First-principles data

Calculations on the lithium radium tantalum nitride Li3Ra2TaN4 in C2/c, No. 15 with r2SCAN yield an enthalpy of formation of -0.94 eV per atom.

Calculations on LaAuGaAl2 in Imm2 with r2SCAN yield an enthalpy of formation of -0.71 eV per atom.

With r2SCAN, we obtain for intermetallic Hf2Pd3Zn2 in C2/m, No. 12 an enthalpy of formation of -0.58 eV per atom.

Calculations on intermetallic Ba8RhAg6 in R-3, No. 148 with r2SCAN yield an enthalpy of formation of -0.20 eV per atom.

Calculations on the potassium indium fluoride K3InF4 in Pmn2_1, No. 31 with r2SCAN yield an enthalpy of formation of -2.64 eV per atom.

Calculations on the copper aluminum telluride Cu3AlTe4 in P-43m, No. 215 with r2SCAN yield an enthalpy of formation of -0.20 eV per atom.

With r²SCAN+rVV10, we obtain for Tl2ZrI2Br4 in C2/m, No. 12 an enthalpy of formation of -1.21 eV per atom.

With r2SCAN, we obtain for the strontium osmium oxide SrOsO3 in C2/m, No. 12 an enthalpy of formation of -2.00 eV per atom.

Calculations on intermetallic Zr6Zn5In in Immm, No. 71 with r2SCAN yield an enthalpy of formation of -0.30 eV per atom.

Calculations on intermetallic Zr2PtGa2 in P4/mbm, No. 127 with r2SCAN yield an enthalpy of formation of -0.92 eV per atom.

With r2SCAN, we obtain for intermetallic Hf3NbRu2 in P4/mmm, No. 123 an enthalpy of formation of -0.54 eV per atom.

With r²SCAN+U, we obtain for the barium nickel neptunium oxide Ba3Ni2NpO9 in P-3m1, No. 164 an enthalpy of formation of -2.52 eV per atom.